[CCSD(T)//ωB97X-D3(BJ)] dissociative electron attachment to gas-phase BH₂(CO) yielding BH(CO)⁻ + H (remark: not checked against measurements): 0 K thermochemical threshold energy = 2.71 eV
[r2SCAN-D4//ωB97X-D3(BJ)] gas-phase dissociative electron attachment e⁻ + tBuBr → CH3CBrCH3 + CH3⁻, parent molecule: tert-butyl bromide (remark: not checked against measurements): 0 K thermochemical threshold energy = 3.43 eV
[ωB97M-V//ωB97X-D3(BJ)] gas-phase SO₂⁺ production via e⁻ + SO₂(OH) → SO₂⁺ + OH + 2e⁻ (remark: not checked against measurements): 0 K thermochemical threshold energy = 13.48 eV
[r2SCAN-D4//ωB97X-D3(BJ)] the gas-phase dissociative electron attachment e⁻ + RuO3 → RuO2⁻ + O (remark: not checked against measurements): 0 K thermochemical threshold energy = 2.66 eV
[CCSD(T)//ωB97X-D3(BJ)] gas-phase dissociative ionization e⁻ + GeH3(OiPr) → GeH3⁺ + OiPr + 2 e⁻ (remark: not checked against measurements): 0 K thermochemical threshold energy = 11.82 eV
[PBE0-D3(BJ)//ωB97X-D3(BJ)] gas-phase dissociative electron attachment e⁻ + GaMe2(NMe2) → GaMe(NMe2)⁻ + CH3 (remark: not checked against measurements): 0 K thermochemical threshold energy = 2.00 eV
[ωB97M-V//ωB97X-D3(BJ)] gas-phase dissociative ionization e⁻ + AlMe2(StBu) → AlMe2⁺ + StBu + 2 e⁻ (remark: not checked against measurements): 0 K thermochemical threshold energy = 10.05 eV
[B2GP-PLYP-D3(BJ)//ωB97X-D3(BJ)] gas-phase dissociative electron attachment e⁻ + InHMe2 → InMe2⁻ + H (remark: not checked against measurements): 0 K thermochemical threshold energy = 1.68 eV
[B2GP-PLYP-D3(BJ)//ωB97X-D3(BJ)] the gas-phase dissociative electron attachment e⁻ + CH3CHFCH3 → CH3CHFCH2 + H⁻, parent molecule: 2-fluoropropane (remark: not checked against measurements): 0 K thermochemical threshold energy = 3.78 eV
[PBE0-D3(BJ)//ωB97X-D3(BJ)] gas-phase ion-pair formation e⁻ + Mo(NtBu)2(OH)2 → Mo(NtBu)2(OH)⁺ + OH⁻ + e⁻ (remark: not checked against measurements): 0 K thermochemical threshold energy = 9.66 eV
[B2GP-PLYP-D3(BJ)//ωB97X-D3(BJ)] gas-phase dissociative electron attachment e⁻ + SiEtCl3 → SiEtCl2 + Cl⁻ (remark: not checked against measurements): 0 K thermochemical threshold energy = 1.22 eV
[CCSD(T)//ωB97X-D3(BJ)] e + Mo(O)HCl → Cl + Mo(O)H+ + 2e (dissociative ionization, gas phase) (remark: not checked against measurements; some of this molecule's thresholds have a large triples correction): 0 K thermochemical threshold energy = 12.51 eV
[r2SCAN-D4//ωB97X-D3(BJ)] dissociative electron attachment to gas-phase SiF₂I yielding F⁻ and SiFI (remark: not checked against measurements): 0 K thermochemical threshold energy = 1.62 eV
[PBE0-D3(BJ)//ωB97X-D3(BJ)] the gas-phase dissociative ionization e⁻ + WO → W⁺ + O + 2 e⁻ (remark: not checked against measurements; includes a large, rough spin-orbit shift; a ground state's spin is unsure): 0 K thermochemical threshold energy = 14.62 eV
[ωB97M-V//ωB97X-D3(BJ)] the gas-phase dissociative electron attachment e⁻ + SO2Br2 → SOBr2⁻ + O (remark: not checked against measurements): 0 K thermochemical threshold energy = 1.26 eV
[ωB97M-V//ωB97X-D3(BJ)] gas-phase ion-pair formation e⁻ + SiMeEt → SiEt⁺ + CH3⁻ + e⁻ (remark: not checked against measurements): 0 K thermochemical threshold energy = 9.75 eV
[r2SCAN-D4//ωB97X-D3(BJ)] production of CF₃⁻ plus Ga(CF₃) by dissociative attachment of a free electron to vapor-phase Ga(CF₃)₂ (remark: not checked against measurements): 0 K thermochemical threshold energy = -0.30 eV
[PBE0-D3(BJ)//ωB97X-D3(BJ)] the gas-phase dissociative electron attachment e⁻ + InMe2(SiCl3) → InMe(SiCl3)⁻ + CH3 (remark: not checked against measurements): 0 K thermochemical threshold energy = 0.21 eV
[ωB97M-V//ωB97X-D3(BJ)] gas-phase IrCl₃⁺ production via e⁻ + IrCl₃(OH) → IrCl₃⁺ + OH + 2e⁻ (remark: not checked against measurements; a ground state's spin is unsure): 0 K thermochemical threshold energy = 11.97 eV
[B2GP-PLYP-D3(BJ)//ωB97X-D3(BJ)] gas-phase dissociative electron attachment e⁻ + SiHMe2 → SiHMe + CH3⁻ (remark: not checked against measurements): 0 K thermochemical threshold energy = 2.80 eV
[B2GP-PLYP-D3(BJ)//ωB97X-D3(BJ)] the gas-phase ion-pair formation e⁻ + SnH(NH2)2 → SnH(NH2)⁺ + NH2⁻ + e⁻ (remark: not checked against measurements): 0 K thermochemical threshold energy = 9.36 eV
[CCSD(T)//ωB97X-D3(BJ)] dissociative electron attachment to gas-phase GeH₄ yielding GeH₃⁻ + H (remark: not checked against measurements): 0 K thermochemical threshold energy = 2.00 eV
[ωB97M-V//ωB97X-D3(BJ)] gas-phase ion-pair formation e⁻ + 4-NCC6H4NH2 → C7H5N2⁺ (SMILES N#Cc1ccc([NH])cc1) + H⁻ + e⁻, parent molecule: 4-aminobenzonitrile (remark: not checked against measurements): 0 K thermochemical threshold energy = 11.77 eV
[r2SCAN-D4//ωB97X-D3(BJ)] e + NiClBr → Cl + NiBr+ + 2e (dissociative ionization, gas phase) (remark: not checked against measurements; a ground state's spin is unsure): 0 K thermochemical threshold energy = 12.78 eV
[ωB97M-V//ωB97X-D3(BJ)] H atom elimination upon electron attachment to isolated CH₃CCl₃ yielding CCl₃CH₂⁻ as fragments held weakly together, parent molecule: 1,1,1-trichloroethane (remark: not checked against measurements): 0 K thermochemical threshold energy = 0.90 eV
[r2SCAN-D4//ωB97X-D3(BJ)] gas-phase ion-pair formation e⁻ + MoO2Cl2(NMe3) → MoO2Cl2⁻ + NMe3⁺ + e⁻ (remark: not checked against measurements): 0 K thermochemical threshold energy = 5.91 eV
[r2SCAN-D4//ωB97X-D3(BJ)] the gas-phase dissociative electron attachment e⁻ + SiF2ClBr → SiF2Cl⁻ + Br (remark: not checked against measurements): 0 K thermochemical threshold energy = 1.67 eV
[B2GP-PLYP-D3(BJ)//ωB97X-D3(BJ)] gas-phase dissociative electron attachment e⁻ + OMCTS → C7H21O4Si4 (SMILES C[Si]1O[Si](C)(C)O[Si](C)(C)O[Si](C)(C)O1) + CH3⁻, parent molecule: octamethylcyclotetrasiloxane (remark: not checked against measurements): 0 K thermochemical threshold energy = 4.07 eV
[B2GP-PLYP-D3(BJ)//ωB97X-D3(BJ)] appearance of O⁺ from gaseous Sn(O)H under electron impact (co-products: SnH + 2 e⁻) (remark: not checked against measurements): 0 K thermochemical threshold energy = 17.07 eV
[ωB97M-V//ωB97X-D3(BJ)] e + GeBr₄ → Br + GeBr₃+ + 2e (dissociative ionization, gas phase) (remark: not checked against measurements): 0 K thermochemical threshold energy = 11.10 eV
[r2SCAN-D4//ωB97X-D3(BJ)] e + OsOCl₂ → Cl + OsOCl+ + 2e (dissociative ionization, gas phase) (remark: not checked against measurements; includes a large, rough spin-orbit shift; a ground state's spin is unsure): 0 K thermochemical threshold energy = 12.99 eV
[CCSD(T)//ωB97X-D3(BJ)] dissociative electron attachment to gas-phase HSO₂ yielding S(O)H⁻ + O (remark: not checked against measurements): 0 K thermochemical threshold energy = 2.48 eV